compound	symmetry	system	theory	remark	formation energy [eV]
GaAl5As4Sb2	P3m1	neutral Sb-on-As antisite (site 3 of 4), 48-atom cell, from the pure elements	SCAN+rVV10	doubtful: it includes the strain energy of another functional's geometry	0.85
Zr2Pd9Cu	P4/mmm	neutral Zr vacancy, 24-atom cell, from the pure elements	GGA-PBEsol	-	5.37